## Hf4WSi5 [R-3m], at 12 GPa
PBEsol results
length of lattice vector a: 3.612 angstrom
cell length c: 44.17 angstrom
calculated density: 10.37 g/cm^3
average nearest-neighbor distance: 2.539 angstrom
shortest center-to-vertex distance in the W coordination polyhedron: 2.444 angstrom
longest W–X distance (X = first-shell neighbor): 2.444 angstrom

## cubic Na2OsBr6 [Fm-3m]
PBEsol results
density of states within about 0.2 eV of the Fermi energy: 0.485 states/eV per atom
spin polarization P close to the Fermi level: -85.94 %
maximum atom-resolved spin moment: 1.136 μ_B